DFT results

compound, case, theory, remark, result
amorphous SiO2 surface bearing 4.1 OH groups per nm², "reaction O-H* + Hf(NMe2)4 → O-Hf(NMe2)3* + HNMe2 (Hf(NMe2)4 = tetrakis(dimethylamido)hafnium) at a full inhibitor layer of (3-aminopropyl)triethoxysilane (bound by APTES + H* → SiC7H18NO2* + C2H6O; 1.4 per nm²), less one molecule per cell,, 1.45 nm² cell, gas at 10 Pa", transition-state theory on optB88-vdW//r²SCAN+rVV10, "not checked against measurements; from a constrained structure, not a true saddle; one patch of a glass that a learned potential made; the slab has a lower form; with estimated vibrations", "log10 of the net rate per site in s⁻¹ at 150 °C, ignoring competing reactions 4.1; log10 of the net rate per site in s⁻¹ at 250 °C, ignoring competing reactions 4.1; log10 of the net rate per site in s⁻¹ at 350 °C, ignoring competing reactions 4.0"
bare TiN(100) surface, "reaction [C2F3O2]* + MoO2Cl2 → Cl* + [C2F3O2]MoO2Cl* at a full inhibitor layer of CF3COOH (bound by CF3COOH → C2O2F3* + ½ H2; 5.6 per nm²), 1.78 nm² cell, gas at 10 Pa", transition-state theory on rev-vdW-DF2//r²SCAN+rVV10, "not checked against measurements; from a constrained structure, not a true saddle; the final products' energy is unknown; with estimated vibrations", "log10 of the net rate per site in s⁻¹ at 250 °C, ignoring competing reactions -36.8; log10 of the net rate per site in s⁻¹ at 400 °C, ignoring competing reactions -29.1; log10 of the net rate per site in s⁻¹ at 550 °C, ignoring competing reactions -24.1"
bare tungsten(110), "reaction C11H19O2* + H2O → Hthd + OH* at a full inhibitor layer of 2,2,6,6-tetramethyl-3,5-heptanedione (enol) (bound by Hthd → C11H19O2* + ½ H2; 1.3 per nm²), 1.48 nm² cell, gas at 10 Pa", transition-state theory on optB88-vdW//r²SCAN+rVV10, r2SCAN+rVV10 missed its lab check on layers' densities and losses; a higher saddle may lie on the way, "log10 of the net rate per site in s⁻¹ at 150 °C, ignoring competing reactions -20.6; log10 of the net rate per site in s⁻¹ at 250 °C, ignoring competing reactions -15.0; log10 of the net rate per site in s⁻¹ at 350 °C, ignoring competing reactions -11.2; log10 of the net rate per site in s⁻¹ at 450 °C, ignoring competing reactions -8.5"
bare ruthenium(0001), "reaction Ru(PhEt)(Et-chd) → Ru(PhEt)* + Et-chd* (Ru(PhEt)(Et-chd) = (1-ethyl-1,4-cyclohexadiene)(ethylbenzene)ruthenium) at a full inhibitor layer of bis(dimethylamino)dimethylsilane (bound by SiMe2(NMe2)2 → SiC6H17N2* + ½ H2; 1.9 per nm²), less one molecule per cell,, 1.57 nm² cell, gas at 10 Pa", transition-state theory on r²SCAN+rVV10, "not checked against measurements; a by-product's leaving isn't counted; the product can fall back, so it assumes a further step that takes 1 s; with estimated vibrations", "log10 of the net rate per site in s⁻¹ at 150 °C, ignoring competing reactions -0.7; log10 of the net rate per site in s⁻¹ at 250 °C, ignoring competing reactions -0.9; log10 of the net rate per site in s⁻¹ at 350 °C, ignoring competing reactions -1.1"
bare copper(111), "reaction [C2H3O2]* + AlMe3 → Me* + [C2H3O2]AlMe2* (AlMe3 = trimethylaluminium) at a full inhibitor layer of acetic acid (bound by AcOH → C2H3O2* + ½ H2; 6.7 per nm²), less one molecule per cell,, 1.48 nm² cell, gas at 10 Pa", transition-state theory on rev-vdW-DF2//r²SCAN+rVV10, not checked against measurements; with estimated vibrations, "log10 of the net rate per site in s⁻¹ at 150 °C, ignoring competing reactions 1.1; log10 of the net rate per site in s⁻¹ at 250 °C, ignoring competing reactions 0.8; log10 of the net rate per site in s⁻¹ at 350 °C, ignoring competing reactions 0.7"
bare Mo(110), "reaction MoO2Br2 → MoBr* + O* + O* + Br* (in which further bonds part too), 1.12 nm² cell, gas at 10 Pa", transition-state theory on rev-vdW-DF2//r²SCAN+rVV10, this method missed its lab check on sticking probabilities; an upper limit; no saddle was found; other bonds change too; the adsorbed molecule has a nearly broken bond, "log10 of the net rate per site in s⁻¹ at 150 °C, ignoring competing reactions 4.2; log10 of the net rate per site in s⁻¹ at 250 °C, ignoring competing reactions 4.1; log10 of the net rate per site in s⁻¹ at 350 °C, ignoring competing reactions 4.1; log10 of the net rate per site in s⁻¹ at 450 °C, ignoring competing reactions 4.1"
"model native oxide of Cu: Cu2O(100), bridging OH coverage 5.6 per nm²", "reaction C6H6N* + H2 → aniline + H* at a full inhibitor layer of aniline (bound by aniline + OH* → C6H6N* + H2O; 4.2 per nm²), 1.43 nm² cell, gas at 10 Pa", transition-state theory on rev-vdW-DF2//r²SCAN+rVV10, r2SCAN+rVV10 missed its lab check on layers' densities and losses; a higher saddle may lie on the way; a lower path may exist, "log10 of the net rate per site in s⁻¹ at 150 °C, ignoring competing reactions -15.1; log10 of the net rate per site in s⁻¹ at 250 °C, ignoring competing reactions -11.6; log10 of the net rate per site in s⁻¹ at 350 °C, ignoring competing reactions -9.2; log10 of the net rate per site in s⁻¹ at 450 °C, ignoring competing reactions -7.4"
"NH2/NH-terminated amorphous Si3N4 (4.3 NH2/nm², 4.3 NH/nm²)", "reaction Mo(CO)6 → MoC6O6(NH2)* (in which the surface's Si-N bond parts, with what it took from the surface in brackets) at a full inhibitor layer of methanesulfonic acid (bound by MeSO3H + NH2* → CH3SO3* + NH3; 3.4 per nm²), 1.16 nm² cell, gas at 10 Pa", transition-state theory on optB88-vdW//r²SCAN+rVV10, "not checked against measurements; an unconfirmed saddle; its edge-sharing tetrahedra may be unusually reactive; one patch of a glass that a learned potential made; the product can fall back, so it assumes a further step that takes 1 s; the slab has a lower form; with estimated vibrations", "log10 of the net rate per site in s⁻¹ at 150 °C, ignoring competing reactions -21.4; log10 of the net rate per site in s⁻¹ at 250 °C, ignoring competing reactions -17.4; log10 of the net rate per site in s⁻¹ at 350 °C, ignoring competing reactions -15.9"
amorphous Al2O3 with 7.2 OH per nm², "reaction O-[C3H9Si]* + MoCl5 → O-MoCl4* + [C3H9Si]Cl at a full inhibitor layer of (dimethylamino)trimethylsilane (bound by SiMe3(NMe2) + H* → SiC3H9* + C2H7N; 2.7 per nm²), less one molecule per cell,, 1.11 nm² cell, gas at 10 Pa", transition-state theory on r²SCAN+rVV10, not checked against measurements; one patch of a glass that a learned potential made; the slab has a lower form; with estimated vibrations, "log10 of the net rate per site in s⁻¹ at 250 °C, ignoring competing reactions -3.0; log10 of the net rate per site in s⁻¹ at 400 °C, ignoring competing reactions -1.5; log10 of the net rate per site in s⁻¹ at 550 °C, ignoring competing reactions -1.2"
amorphous HfO2 surface bearing 6.7 OH groups per nm², "reaction O-H* + HfCp2Cl2 → O-Hf(C5H5)2Cl* + HCl (HfCp2Cl2 = dichlorobis(cyclopentadienyl)hafnium) at a full inhibitor layer of aniline (bound by aniline + OH* → C6H6N* + H2O; 4.2 per nm²), less one molecule per cell,, 1.19 nm² cell, gas at 10 Pa", transition-state theory on rev-vdW-DF2//r²SCAN+rVV10, "not checked against measurements; a surface atom is drawn up, over an unknown barrier; from a constrained structure, not a true saddle; one patch of a glass that a learned potential made; with estimated vibrations", "log10 of the net rate per site in s⁻¹ at 150 °C, ignoring competing reactions -17.0; log10 of the net rate per site in s⁻¹ at 250 °C, ignoring competing reactions -13.5; log10 of the net rate per site in s⁻¹ at 350 °C, ignoring competing reactions -11.1"